the reaction Al(iPr-amd)Cl2* → AlCl2* + iPr-amd* on Al/Ni-terminated NiAl(110), iPr-amd: N,N'-diisopropylacetamidinate | harmonic transition-state theory on optB88-vdW//rev-vdW-DF2 (remark: the same calculation in rev-vdW-DF2 missed its lab check on barriers) | log10 of the reaction probability per collision from the gas (300 °C) -0.1
the reaction Ni(dmap)2* → Ni(dmap)* + dmap* on Ni/Si-terminated NiSi(111) precovered with 3.9 CH3 per nm², 1.54 nm² cell, dmap: 1-dimethylamino-2-propoxide | harmonic transition-state theory on RPBE//rev-vdW-DF2 (remark: the barrier may be far too high, as the path may not begin at the reactant's lowest pose; the saddle has no imaginary mode on a rigid slab; the layer rearranges into a higher form than its reference, and a lower one may exist; DFT didn't follow the whole path; may be too fast, as any rise to the separated fragments isn't counted) | log10 of the reaction probability per collision from the gas (300 °C, if the layer doesn't block it) -25.0
elementary step Si$_3$H$_8$* → SiH$_3$SiH$_2$* + SiH$_3$* over the Si termination of Mo$_3$Si(110) in the presence of preadsorbed iodine (5.9 atoms/nm²), surface cell area 1.35 nm² | harmonic transition-state theory on r2SCAN+rVV10//rev-vdW-DF2 (remark: the same calculation in rev-vdW-DF2 missed its lab check on clean surfaces' barriers; the layer rearranges into a higher form than its reference, and a lower one may exist; no saddle, and the path may rise further) | log10 of the reaction probability per collision from the gas (300 °C, if the layer doesn't block it) -18.2
reaction Ru(Me-amd)2(CO)2* → Ru(Me-amd)2(CO)* + CO* on Al-terminated RuAl(100) precovered with 4.3 C2H5 per nm², 1.61 nm² cell, Me-amd: N,N'-dimethylacetamidinate | harmonic transition-state theory on RPBE//rev-vdW-DF2 (remark: may be too fast, as any rise to the separated fragments isn't counted) | log10 of the reaction probability per collision from the gas (300 °C, if the layer doesn't block it) -60.7
dissociation of adsorbed HCOOH to adsorbed HCO and OH on the Mo(110) surface with (CH$_3$)$_3$CN preadsorbed at a coverage of 1.7 nm⁻², surface cell area 1.75 nm² | harmonic transition-state theory on rev-vdW-DF2 (remark: this method missed its lab check on clean surfaces' barriers; any barrier to entering the layer is left out) | log10 of the reaction probability per collision from the gas (300 °C, if the layer doesn't block it) 0.0
elementary step Co(CO)$_3$(NO)* → Co(CO)$_3$* + NO* over the Si termination of CoSi$_2$(111) in the presence of preadsorbed cobalt (5.4 atoms/nm²), surface cell area 1.12 nm² | harmonic transition-state theory on RPBE//rev-vdW-DF2 (remark: may be too fast, as any rise to the separated fragments isn't counted) | log10 of the reaction probability per collision from the gas (300 °C) -0.2
elementary step HCOOH* → COOH* + H* on the Ru(0001) surface precovered by 3.1 Me-amd nm⁻², 1.59 nm² cell, Me-amd: N,N'-dimethylacetamidinate | harmonic transition-state theory on optB88-vdW//rev-vdW-DF2 (remark: the same calculation in rev-vdW-DF2 missed its lab check on clean surfaces' barriers; any barrier to entering the layer is left out) | log10 of the reaction probability per collision from the gas (300 °C, if the layer doesn't block it) -3.3
reaction SiH$_3$N(CH$_3$)$_2$* → SiH$_2$N(CH$_3$)$_2$* + H* on Si-terminated IrSi(011) (axes b < a < c) precovered with 19.1 Ir per nm², surface cell area 1.57 nm² | harmonic transition-state theory on rev-vdW-DF2 (remark: this method missed its lab check on clean surfaces' barriers; the saddle is mainly another motion than the bond's breaking; may be too fast, as any rise to the separated fragments isn't counted) | log10 of the reaction probability per collision from the gas (300 °C) 0.0
reaction Al(C2H5)3* → Al(C2H5)2* + C2H5* on Al-terminated γ-TiAl(110) precovered with 17.5 F per nm², surface cell area 1.37 nm² | harmonic transition-state theory on RPBE//rev-vdW-DF2 (remark: the layer has a lower arrangement that the search missed; the barrier may be too high, as the path starts above the reactants' lowest state; the surface itself rearranges; the search may have missed a lower arrangement of the layer; may include a further rebuilding of the surface; any barrier to entering the layer is left out; may be too fast, as any rise to the separated fragments isn't counted) | log10 of the reaction probability per collision from the gas (300 °C, if the layer doesn't block it) -14.2
elementary step Ir(acac)3* → Ir(CH$_3$C(O)CC(CH$_3$)O)(acac)2* + H* on Ir(211) with 4.4 Al nm⁻² preadsorbed, 1.82 nm² cell, acac: acetylacetonate | harmonic transition-state theory on RPBE//rev-vdW-DF2 (remark: may be too fast, as any rise to the separated fragments isn't counted) | log10 of the reaction probability per collision from the gas (300 °C) -17.7
elementary step SiH$_3$CH$_3$* → CH$_3$* + SiH$_3$* over the Si termination of TaSi$_2$(10-12) in the presence of preadsorbed tantalum (17.7 atoms/nm²), surface cell area 1.53 nm² | harmonic transition-state theory on rev-vdW-DF2 (remark: this method missed its lab check on clean surfaces' barriers; the layer has a lower arrangement that the search missed; the barrier may be too high, as the path starts above the reactants' lowest state) | log10 of the reaction probability per collision from the gas (300 °C) 0.0
dissociation of Nb(CH$_3$)$_3$Cl$_2$* into Nb(CH$_2$)(CH$_3$)$_2$Cl$_2$* and H* on the Si-terminated NbSi$_2$(10-12) surface precovered with 13.7 Si atoms/nm², surface cell area 1.53 nm² | harmonic transition-state theory on rev-vdW-DF2 (remark: this method missed its lab check on clean surfaces' barriers; the layer has a lower arrangement that the search missed; may be too fast, as any rise to the separated fragments isn't counted) | log10 of the reaction probability per collision from the gas (300 °C) -7.8
the reaction Al(CH3)2Cl* → Al(CH3)Cl* + CH3* on Al/Rh-terminated RhAl(110) precovered with 11.9 F per nm², 1.01 nm² cell | harmonic transition-state theory on r2SCAN+rVV10//rev-vdW-DF2 (remark: the same calculation in rev-vdW-DF2 missed its lab check on clean surfaces' barriers; the layer has a lower arrangement that the search missed; the saddle has no imaginary mode on a rigid slab; the surface itself rearranges; the layer rearranges into a higher form than its reference, and a lower one may exist; may include a further rebuilding of the surface; any barrier to entering the layer is left out; may be too fast, as any rise to the separated fragments isn't counted) | log10 of the reaction probability per collision from the gas (300 °C, if the layer doesn't block it) 0.0
reaction chd* → cyclo[CH$_2$CHCHCHCHCH]* + H* on Rh(111) precovered with 9.9 F per nm², 1.01 nm² cell, chd: 1,3-cyclohexadiene | harmonic transition-state theory on optB88-vdW//rev-vdW-DF2 (remark: the same calculation in rev-vdW-DF2 missed its lab check on clean surfaces' barriers; any barrier to entering the layer is left out; may be too fast, as any rise to the separated fragments isn't counted) | log10 of the reaction probability per collision from the gas (300 °C, if the layer doesn't block it) 0.0
reaction Cu(P(CH3)3)(Cp)* → Cu(P(CH3)3)* + (Cp)* on Al-terminated θ-CuAl2(001) precovered with 6.6 CH3 per nm², surface cell area 1.83 nm² | harmonic transition-state theory on optB88-vdW//rev-vdW-DF2 (remark: the same calculation in rev-vdW-DF2 missed its lab check on clean surfaces' barriers; the saddle has no imaginary mode on a rigid slab; the surface itself rearranges; the layer rearranges into a higher form than its reference, and a lower one may exist; may be too fast, as any rise to the separated fragments isn't counted) | log10 of the reaction probability per collision from the gas (300 °C, if the layer doesn't block it) -4.9
reaction SiH3N(CH3)2* → N(CH3)2* + SiH3* on Co/Si-terminated CoSi(100) precovered with 3.2 Me-amd per nm², 1.56 nm² cell, Me-amd: N,N'-dimethylacetamidinate | harmonic transition-state theory on optB88-vdW//rev-vdW-DF2 (remark: the same calculation in rev-vdW-DF2 missed its lab check on clean surfaces' barriers; the layer has a lower arrangement that the search missed; only an estimate, as no saddle converged; may be too fast, as any rise to the separated fragments isn't counted) | log10 of the reaction probability per collision from the gas (300 °C, if the layer doesn't block it) -16.0